When the initial uptake of bis(ethylcyclopentadienyl)ruthenium after the inhibitor 3-hexyne (100 Pa; a layer with a one-molecule gap in each cell wherever it stays) on bare Ru(0001) vs. a-TiO2 (4.1 OH/nm²) (precursor at 10 Pa) is calculated with transition-state theory on rev-vdW-DF2//r2SCAN+rVV10 (no better than guessing on published processes) (remark: this method missed its lab check on sticking probabilities; first steps on ideal surfaces, not a film's selectivity; one patch of a glass that a learned potential made; this approach missed its lab check on selectivity; uptake on Ru(0001) is rough; uptake on TiO2 is rough), the lg of the substrate-to-substrate uptake rate ratio, Ru(0001) divided by TiO2, T = 150 °C is 7.0, the lg of the substrate-to-substrate uptake rate ratio, Ru(0001) divided by TiO2, T = 250 °C is 4.7 and the lg of the substrate-to-substrate uptake rate ratio, Ru(0001) divided by TiO2, T = 350 °C is 3.5.